First-principles data

| crystal | symmetry | system | functional | remark | result | measured |
|---|---|---|---|---|---|---|
| CdPb₆S₇ | I4/mmm | +0.5% isotropic strain within the (001) plane | DFT (PBEsol) | - | total energy per atom referenced to zero strain 0.494 meV atom⁻¹; direction-averaged in-plane stress σ_ip (positive for tension) 0.724 GPa | - |
| ordered Zr₀.₇₅Ti₀.₂₅Bi | P3m1 | - | LDA+SOC | doubtful: it includes the strain energy of another functional's geometry | formation enthalpy -0.26 eV per atom | - |
| PbRhSc₃Y₃Si | P6̄ | - | HSE06 hybrid DFT | doubtful: the average over energy may be far from the value at the Fermi level itself, and can even change the other way | DOS within ~0.2 eV of E_F 0.650 states/eV per atom | - |
| PbCoSc₂ | P4/mmm | - | DFT-LDA | doubtful | DOS within ~0.2 eV of E_F 0.763 states/eV per atom; largest on-site spin moment 0.000 μ_B | - |
| PdCo₂Fe₃ | P3̄m1 | - | r2SCAN meta-GGA | - | magnetic moment 2.21 μ_B/atom | - |
| Pt₃Pd₅W₄ | C2 | - | DFT-LDA | - | DOS within ~0.4 eV of E_F 0.551 states/eV per atom | - |
| Cu4Ni | I4/mmm | - | EAM (force field) | - | elastic constant C44 84.34 GPa; Poisson's ratio from the Hill-averaged bulk and shear moduli 0.312; speed of sound (longitudinal, polycrystalline) 4.851 km s⁻¹; polycrystalline shear wave velocity 2.538 km s⁻¹; Debye temperature from elastic constants 372.8 K | - |
| ordered W₀.₇₅Mo₀.₂₅Se₂ | P6̄m2 | - | rev-vdW-DF2 | - | volume 20.6 A^3/atom | - |
| MnCs₂F₆ | P3̄m1 | -2% isotropic strain within the (0001) plane | DFT (PBEsol) | - | lattice parameter a 5.939 Å; cell parameter along the c axis 5.099 Å; volumetric mass density 4.635 g/cm³; mean nearest-neighbor separation 2.086 Å; shortest Cs nearest-neighbour distance 3.020 Å; maximum distance from Cs to its first-shell neighbors 3.212 Å | unstrained MnCs2F6 (K2PtCl6 type, Fm-3m): density 4.068 g/cm³ (X-ray density) |
| NiAs-type BeTe | P63/mmc | at 10 GPa | r2SCAN meta-GGA | - | lattice parameter a 3.704 Å; cell parameter along the c axis 5.826 Å; volumetric mass density 6.553 g/cm³; mean nearest-neighbor separation 2.588 Å; shortest Te nearest-neighbour distance 2.588 Å; maximum distance from Te to its first-shell neighbors 2.588 Å | BeTe (F-43m) at ambient pressure: density 5.09 g/cm³ |
| MoFe₃ | Pm3̄n | - | PET-OMat-S (machine-learned potential) | - | Voigt–Reuss–Hill shear modulus 87.32 GPa; Young's modulus E in the Hill approximation 228.3 GPa; elastic constant C11 414.4 GPa; elastic constant C12 89.13 GPa; elastic constant C44 56.05 GPa; Poisson's ratio from the Hill-averaged bulk and shear moduli 0.307 | - |
| ScCo2TaO6 | R3 | - | DFT (PBEsol) | doubtful: the cells may be in different spin or electronic states, so their differences needn't come from the stated change | compression modulus 188 GPa | - |